{"formula": "CuAuGe", "sg": "Pmm2, No. 25", "xc": "r²SCAN", "volume per atom [Å3/atom]": 17.4}